Simulation summary

r2SCAN meta-GGA run on calcium palladium germanide (Ca₃Pd₄Ge₂) (space group C2/m, No. 12) finished: mean atomic volume = 20.8 Å³ per atom